amorphous InGaZnO4 of low density (5.24 g/cm³), Zn atom (bonded to 4 O; 3.39 Å from the defect) at interstitial H (charge -1; as H on metal; nearest metals Ga at 1.6 Å, Ga at 1.8 Å, Ga at 2.6 Å, Zn at 2.7 Å and Zn at 3.4 Å) by r2SCAN (remark: such values missed their lab check; a learned potential made the glass; usually not the lowest form at this charge) -> quadrupole coupling C_Q of ⁶⁷Zn -9.0 MHz, field-gradient asymmetry η 0.39